Formula; Space group; Case; Functional; Remark; Total spin moment ms of the cell [Bohr magnetons]; Largest single-site spin moment (m_max) [Bohr magnetons]
C2NaO6Y; C2, #5; substitutional Ga on the C site, 1 out of 6; PBE; -; 1; 0.459
LaYO3; P2/m; neutral Y interstitial, 30-atom cell; r²SCAN; doubtful: the moment doesn't fit the electron count, so bands are partly filled on this k-mesh; 1.111; 0.772
potassium tantalum niobium oxide K2TaNbO6; P4/mmm, #123; substitutional Ru on the Nb site, 1 out of 4; PBEsol; -; 3; 1.730
In2PAs; P3m1; neutral In vacancy (next to 1 As and 3 P), 36-atom cell; PBEsol; doubtful: the moment doesn't fit the electron count, so bands are partly filled on this k-mesh; 1.325; 0.081
TaSbV2O10; P4; neutral V vacancy, 28-atom cell; PBEsol; -; 5; 1.081
PbSb2O6-type CaO6Sb2; -; substitutional Ge on the Sb site, 1 out of 16; PBEsol; -; 1.001; 0.111
O8ScSi2Ta; I-4m2, #119; substitutional Al on the Si site (site 1 of 2), dopant: Al, 25%; r²SCAN; -; 1; 0.153
alpha-F3Ga; -; neutral F self-interstitial, 32-atom simulation cell; PBE; -; 1; 0.632
YNbO4; P2/c; N substituting for O (4-fold site), 6.25% N; PBEsol; -; 1; 0.455
PdF2-type F2Mg; -; substitutional Cu on the Mg site, dopant: Cu, 12.5%; PBEsol; -; 0.999; 0.752
Ag2InGaTe4; I-4; Sn substituting for Ga, 1 in 5; PBE; doubtful; 0.247; 0.032
In5AlP4As2; P3m1; Si substituting for As (next to 4 In), 1 in 8; HSE06+D3(BJ); doubtful; 0.000; 0.000